Computed values

| Compound | Theory | Minimum interfacial distance [Å] | Interface dipole Δ [eV] |
|---|---|---|---|
| Cr (111) grown on rhombohedral Al2O3 (0001) | r2SCAN+rVV10 | 2.14 | 1.20 |